First-principles data

Formula	System	Functional	Remark	log10 of the relative uptake rate on W(110) versus SiO₂ at 150 °C	log10 of the relative uptake rate on W(110) versus SiO₂ at 250 °C	log10 of the relative uptake rate on W(110) versus SiO₂ at 350 °C
bare W(110) as against amorphous SiO₂ with 4.1 × 10¹⁴ OH/cm²	initial uptake of (cyclopentadienyl)tris(dimethylamido)hafnium after the inhibitor acetylacetone (enol) (100 Pa; a full layer wherever it stays), precursor at 10 Pa	transition-state theory on rev-vdW-DF2//r2SCAN+rVV10 (no better than guessing on published processes)	this method missed its lab check on sticking probabilities; first steps on ideal surfaces, not a film's selectivity; one patch of a glass that a learned potential made; the slab has a lower form; this approach missed its lab check on selectivity; uptake on W(110) may be too low	-30.3	-26.6	-24.0